DFT results

When Y3PdZn3Ge2 [P-62m] is calculated with r2SCAN, the resistivity times mean free path along worst axis is 37.0 ×10⁻¹⁶ Ω m². We ran r2SCAN on Y$_{2}$PdPt [P4/mmm, No. 123] and found that its resistivity times mean free path along worst axis is 9.62 ×10⁻¹⁶ Ω m². We ran r2SCAN on ScNi$_{2}$In [P6$_{3}$/mmc, No. 194] and found that its resistivity times mean free path along worst axis is 12.7 ×10⁻¹⁶ Ω m². When CaMg$_{7}$Ni$_{5}$ [Imm2, No. 44] is calculated with r2SCAN, the resistivity times mean free path along worst axis is 22.1 ×10⁻¹⁶ Ω m². We ran r2SCAN on Ag4Al7 [Cm] and found that its resistivity times mean free path along worst axis is 12.1 ×10⁻¹⁶ Ω m². We ran r2SCAN on ErCo4B4 [P42/nmc, #137] and found that its resistivity times mean free path along worst axis is 54.3 ×10⁻¹⁶ Ω m². When ScZrGa [P6$_{3}$/mmc, No. 194] is calculated with r2SCAN, the resistivity times mean free path along worst axis is 40.1 ×10⁻¹⁶ Ω m². We ran r2SCAN on Ni2PdSb6 [P-31m] and found that its resistivity times mean free path along worst axis is 25.8 ×10⁻¹⁶ Ω m². We ran r²SCAN+U on SrCa$_{7}$Mn$_{6}$Ti$_{2}$O$_{22}$ [P1, No. 1] and found that its resistivity times mean free path along worst axis is 141 ×10⁻¹⁶ Ω m² and its spin polarisation of current is 100 %. We ran r²SCAN+rVV10 on BaCu$_{2}$BiSb [P4/nmm, No. 129] and found that its resistivity times mean free path along worst axis is 59.6 ×10⁻¹⁶ Ω m². When La$_{2}$Ge$_{3}$ [Immm, No. 71] is calculated with r2SCAN, the resistivity times mean free path along worst axis is 48.7 ×10⁻¹⁶ Ω m². When Ba$_{6}$PtAu$_{2}$P [R3, No. 146] is calculated with r2SCAN, the resistivity times mean free path along worst axis is 58.1 ×10⁻¹⁶ Ω m².